Computed values

Crystal & Space group & Case & Theory & Calculated absorption onset relative to the band gap [eV] & Real refractive index (589 nm) & Δn at 589 nm \\
\hline
Li$_5$Zn$_2$N$_3$ & R$\bar{3}$m & gap: HSE06, wavelength: 589, thickness: 500 & an independent-particle absorption spectrum (r2SCAN, shifted to HSE06's gap) & 0.34 & 2.68 & 0.305 \\
ordered In$_{1.5}$Al$_{0.5}$O$_3$ & R$\bar{3}$ & gap: HSE06, wavelength: 589, thickness: 500 & an independent-particle absorption spectrum (r2SCAN, shifted to HSE06's gap) & 0.54 & 1.97 & 0.016 \\